Calculated properties

Task: estimate the r2SCAN+rVV10 result for one H2O molecule in amorphous Si4O5N2 (at one cell's lowest site, centred 2.3 Å from the nearest atom of the undisturbed glass, closest contact H to O 1.82 Å, at rest) (remark: a learned potential made the glass; for the intact gas, which may also react with the glass).
Answer: harmonic wavenumber ν̃ of the 7th highest guest mode in a rigid glass matrix 290 cm⁻¹, harmonic wavenumber ν̃ of the 8th highest guest mode in a rigid glass matrix 270 cm⁻¹ and harmonic wavenumber ν̃ of the 9th highest guest mode in a rigid glass matrix 190 cm⁻¹

Task: estimate the r2SCAN+rVV10 result for one H2 molecule in non-crystalline SiBCN with 8 atom % H (represented by Si<sub>28</sub>B<sub>24</sub>N<sub>54</sub>C<sub>8</sub>H<sub>10</sub>) (site of lowest insertion energy in one supercell, nearest atom of the unperturbed glass 3.01 Å from its center, tightest contact H–N 2.64 Å, thermal motion neglected) (remark: the glass is a bond-switching model; for the intact gas, which may also react with the glass).
Answer: rigid-host harmonic ω<sub>max</sub> of the guest 4270 cm⁻¹, 2nd highest harmonic frequency of the guest (host atoms fixed) 350 cm⁻¹, guest harm. vib. freq. (3rd highest, glass fixed) 330 cm⁻¹, harmonic wavenumber ν̃ of the 4th highest guest mode in a rigid glass matrix 220 cm⁻¹, harmonic wavenumber ν̃ of the 5th highest guest mode in a rigid glass matrix 190 cm⁻¹ and harmonic wavenumber ν̃ of the 6th highest guest mode in a rigid glass matrix 120 cm⁻¹

Task: estimate the r2SCAN+rVV10 result for one He atom in PSG with a 1:8 P:Si atomic ratio (modeled as Si<sub>32</sub>P<sub>4</sub>O<sub>74</sub>) (transition state, bottleneck of one cell, ring atoms: 5 Si, 1 P and 6 O, center to nearest atom of unperturbed glass: 2.12 Å, shortest contact: 2.33 Å for He–O) (remark: the glass is a bond-switching model).
Answer: rigid-host harmonic ω<sub>max</sub> of the guest 470 cm⁻¹ and 2nd highest harmonic frequency of the guest (host atoms fixed) 350 cm⁻¹

Task: estimate the r2SCAN+rVV10 result for one Ne atom in HfO<sub>2</sub> in non-crystalline form (transition state at a single cell's bottleneck: centre to nearest atom of the empty glass 1.31 Å, shortest guest–glass separation Ne···O 2.22 Å) (remark: a learned potential made the glass; bonds of the glass change; the gas only turns or shifts at the saddle; a lower path may be missing).
Answer: rigid-host harmonic ω<sub>max</sub> of the guest 330 cm⁻¹ and 2nd highest harmonic frequency of the guest (host atoms fixed) 290 cm⁻¹

Q: What does r2SCAN+rVV10 give for one H2O molecule in amorphous SiO2 with one OH group to six Si (modelled as Si36O75H6) (at one cell's lowest site, centred 2.41 Å from the nearest atom of the undisturbed glass, closest contact O to H 1.65 Å, at rest) (remark: the glass is a bond-switching model)?
A: The harmonic wavenumber ν̃ of the 7th highest guest mode in a rigid glass matrix is 220 cm⁻¹, the harmonic wavenumber ν̃ of the 8th highest guest mode in a rigid glass matrix is 160 cm⁻¹ and the harmonic wavenumber ν̃ of the 9th highest guest mode in a rigid glass matrix is 130 cm⁻¹.

Q: What does r2SCAN+rVV10 give for one He atom in hydrogenated a-SiCN containing 39 atom % H (Si<sub>36</sub>N<sub>22</sub>C<sub>28</sub>H<sub>54</sub> supercell) (site of lowest insertion energy in one supercell, nearest atom of the unperturbed glass 2.29 Å from its center, tightest contact He–H 2.30 Å, thermal motion neglected) (remark: the glass is a bond-switching model)?
A: The rigid-host harmonic ω<sub>max</sub> of the guest is 120 cm⁻¹, the 2nd highest harmonic frequency of the guest (host atoms fixed) is 100 cm⁻¹ and the guest harm. vib. freq. (3rd highest, glass fixed) is 90 cm⁻¹.

Q: What does r2SCAN+rVV10 give for one Kr atom in non-crystalline SiOCN with 11 atom % H (represented by Si<sub>40</sub>O<sub>40</sub>N<sub>18</sub>C<sub>10</sub>H<sub>14</sub>) (at one cell's bottleneck, in a ring of 8 Si, 1 C, 2 N and 5 O atoms, centred 2.12 Å from the nearest atom of the undisturbed glass, closest contact Kr to H 2.40 Å, at the transition state) (remark: the glass is a bond-switching model)?
A: The rigid-host harmonic ω<sub>max</sub> of the guest is 140 cm⁻¹ and the 2nd highest harmonic frequency of the guest (host atoms fixed) is 130 cm⁻¹.

Task: estimate the r2SCAN+rVV10 result for one triplet O2 molecule in amorphous SiO2 of low density (at one cell's bottleneck, centred 3.41 Å from the nearest atom of the undisturbed glass, closest contact O to O 3.04 Å, at the transition state) (remark: the glass is a bond-switching model; the search can miss sites where the gas takes an electron or reacts; the top is approximate, as no saddle converged).
Answer: rigid-host harmonic ω<sub>max</sub> of the guest 1640 cm⁻¹, 2nd highest harmonic frequency of the guest (host atoms fixed) 50 cm⁻¹ and guest harm. vib. freq. (3rd highest, glass fixed) 40 cm⁻¹